With HSE, we obtain for interstitial hydrogen near the interface between amorphous Y2O3 and the underlying amorphous SiO2 (3.7 Å into the amorphous Y2O3 from interface 1, bonded to 1 O at charge +1, bonded to 3 Y at charge -1) (remark: one site in one model; a metastable level; includes a wider rearrangement of the stack; the H stays a proton, with its electrons on the stack's own atoms; its depth differs with its charge; this method missed its lab check; includes rebonding) an unrelaxed trap level (0 → -1, initial-state geometry) above the valence band top of amorphous Y2O3 of 5.09 eV, an energy gained by relaxing the defect in charge state -1 from the geometry of charge state 0 of 3.52 eV and a ΔQ (0/-1) of 17.0 amu^½ Å.